First-principles data

DD-r²SCANH predicts that HfZr₂SiC₄ (space group #156) has a calculated smallest direct gap of 1.614 eV.
SG4 gives ordered Ba₀.₅Ca₀.₅As (space group #187) (under uniaxial strain of +2% in the [11̄00] direction) a lowest optical phonon at the zone centre (negative if imaginary) of 90.20 cm⁻¹.
DFT-r2SCAN gives CuAg₃O₂ (space group #12) a calculated band gap of 0.65 eV.
DFT-PBEsol gives Hf₂ScN (space group #194) (in the unit cell of Hf₂InN) a density of states within about 0.2 eV of the Fermi level of 0.906 states/eV per atom.
DFT-HSE06 predicts that Ag₃CuAu₂Sn₂ (space group #38) has a density of states within about 0.2 eV of the Fermi level of 0.225 states/eV per atom.
r²SCAN-L gives TaCuZn₂ (space group #123) a density of states within about 0.2 eV of the Fermi level of 0.379 states/eV per atom and a mean Fermi velocity of 6.551 10⁵ m/s.
DFT-PBEsol predicts that cubic perovskite MgTlF₃ (P = 4 GPa) has a volume of 12.9 Å³ per atom.
PBEsol+DMFT predicts that Ru₂Si (space group #225) (P = 4 GPa) has a largest lasting moment of a d shell in the paramagnet of 0.183 μB, a largest instantaneous moment of a d shell of 1.503 μB and a mass enhancement of the quasiparticles of 1.260.
SevenNet-l3i5 (machine-learned potential) gives Y₆Ge₃Se₂S (space group #12) ((001)-plane biaxial strain: +0.75%) (remark: without LO-TO splitting) a highest zone-center phonon of 193 cm⁻¹.
DFT-PBEsol gives HfScCoNi (space group Amm2) a lowest optical phonon at the zone centre (negative if imaginary) of 126.6 cm⁻¹.
BEEF-vdW gives CdI2-type SiS₂ ((0001)-plane biaxial strain: +3%) an energy relative to the unstrained cell of 22.07 meV/atom and a mean in-plane stress, positive in tension of 5.763 GPa.
HSEsol predicts that CrB-type MoB ((100)-plane biaxial strain: +1.2%) (remark: without LO-TO splitting) has a highest zone-center phonon of 679 cm⁻¹.